tetragonal Cu8Ir (space group I4/mmm) was studied in DFT-r2SCAN, where its reflectance (λ = 450 nm) equals 59 %, its reflectance (λ = 550 nm) equals 63 %, its reflectance (λ = 633 nm) equals 66 % and its reflectance (λ = 650 nm) equals 66 %.
Within r²SCAN shifted to the HSE06 gap+SOC, monoclinic BiAgSrSe3 (space group P21/m) is found to have a calculated E_onset − Eg of 0.39 eV, an energy at which direct absorption first reaches 10 per micrometre of 2.05 eV, a 589 nm absorption coefficient due to k-conserving transitions of 13 per μm and a limiting efficiency of a 0.5-micrometre-thick solar cell based on the direct absorption spectrum of 22.0 %.
Within DFT-r2SCAN, hexagonal Rh12Ca2Ge7 (space group P-6) (remark: metallic, and in good metals electrons carry most of the heat) is found to have a B/G ratio of 2.68, a longitudinal sound velocity vL of 5.34 km/s, a transverse speed of sound of 2.66 km/s, an average sound velocity of 2.99 km/s, a θ_Debye of 356 K and a κ_min of 0.95 W m-1 K-1.
trigonal FrYSe2O8 (space group P-3) was studied in DFT-HSE06, where its calculated direct band gap equals 6.21 eV, its calculated band gap in the presence of spin-orbit coupling equals 6.14 eV and its calculated spin-orbit-corrected direct band-gap energy equals 6.14 eV.
Within r²SCAN+U+rVV10 shifted to the HSE06 gap, monoclinic MoC3OS2Cl7 (space group Pc) is found to have a calculated E_onset − Eg of 0.12 eV, an energy at which direct absorption first reaches 10 per micrometre of 3.22 eV, a 589 nm absorption coefficient due to k-conserving transitions of 0.00 per μm and a limiting efficiency of a 0.5-micrometre-thick solar cell based on the direct absorption spectrum of 8.7 %.
Within DFT-r2SCAN, tetragonal GaAu3Ag12 (space group P4/mmm) is found to have a real permittivity ε′ at 633 nm of -19 and an ε2 at 633 nm of 5.3.
tetragonal SrRaCl4 (space group P4/mmm) was studied in r²SCAN+rVV10 shifted to the HSE06 gap, where its refractive index in the long-wavelength limit equals 1.70, its optical dielectric constant equals 2.88, its 589 nm refractive index equals 1.72, its Δn(λ → ∞) equals 0.007, its Δn(589 nm) equals 0.007 and its constringence equals 49.
Y2Ga2Al (space group Immm) was studied in DFT-r2SCAN, where its electron occupation of the 3p subshell per aluminum atom equals 2.2 and its aluminum 3p band centre (filled states only, Fermi level at zero) equals -2.87 eV.
Within DFT-r2SCAN, monoclinic AgPdCa4 (space group C2/c) is found to have a reflectance (λ = 450 nm) of 53 %, a reflectance (λ = 550 nm) of 73 %, a reflectance (λ = 633 nm) of 74 % and a reflectance (λ = 650 nm) of 75 %.
Within DFT-r2SCAN, tetragonal NiCu2SbS4 (space group I-42m) is found to have a N(EF) including spin-orbit coupling of 0.31 per eV per atom.
trigonal YGdO2S (space group P3m1) was studied in DFT-r2SCAN, where its formation energy from the elements equals -3.47 eV atom⁻¹.
Within DFT-r2SCAN, monoclinic Hf2ON2 (space group C2/m) is found to have an avg. Bader charge (Hf) of 2.49 e, an avg. Bader charge (O) of -1.42 e and an avg. Bader charge (N) of -1.78 e.
tetragonal RuMoMg2 (space group P4mm) was studied in DFT-r2SCAN, where its main component Vzz of the EFG tensor at Mo equals 6.70 ×10²¹ V/m², its (Vxx − Vyy)/Vzz at the Mo site equals 0.00, its Mo NQCC (absolute value) equals 3.57 MHz, its maximum molybdenum nuclear quadrupole resonance (NQR) frequency equals 1.07 MHz, its main component Vzz of the EFG tensor at Ru equals -3.71 ×10²¹ V/m² and its (Vxx − Vyy)/Vzz at the Ru site equals 0.00.
La8AuSn2 (space group C2/m) was studied in DFT-r2SCAN, where its electron occupation of the 5d subshell per lanthanum atom equals 2.2, its lanthanum 5d band centre (filled states only, Fermi level at zero) equals -1.28 eV, its electron occupation of the 4f subshell per lanthanum atom equals 0.1, its lanthanum 4f band centre (filled states only, Fermi level at zero) equals -1.03 eV, its electron occupation of the 5d subshell per gold atom equals 9.5 and its gold 5d band centre (filled states only, Fermi level at zero) equals -5.16 eV.
Within DFT-r2SCAN, CsKMgH4 (space group Cmcm) is found to have a formation energy from the elements of -0.32 eV atom⁻¹.
Within r²SCAN shifted to the HSE06 gap, orthorhombic PtRb2ClF3 (space group Amm2) is found to have a refractive index in the long-wavelength limit of 1.62, an optical dielectric constant of 2.64, a 589 nm refractive index of 1.65, a Δn(λ → ∞) of 0.075, a Δn(589 nm) of 0.082 and a constringence of 41.